Computed values

formula; system; theory; remark; log10 of the forward rate constant in s⁻¹ (200 °C); log10 of the forward rate constant in s⁻¹ (300 °C); log10 of the forward rate constant in s⁻¹ (400 °C); log10 of the backward rate constant in s⁻¹ (300 °C, per site at unit coverages)
SiH transfer from adsorbed cyclo[C(CH2CH3)(SiH)CHCHCHCH] to the Ru/Si-terminated (110) surface of CsCl-type RuSi to leave adsorbed EtCp; -; harmonic transition-state theory on optB88-vdW//rev-vdW-DF2; the same calculation in rev-vdW-DF2 missed its lab check on barriers; 7.2; 8.4; 9.2; 9.7
NH3(ads) → NH2(ads) + H(ads) on Mo(110) at a C6H6 precoverage of 1.7 nm⁻²; 1.75 nm² cell; harmonic transition-state theory on optB88-vdW//rev-vdW-DF2; the same calculation in rev-vdW-DF2 missed its lab check on clean surfaces' barriers; 6.5; 7.5; 8.2; -1.5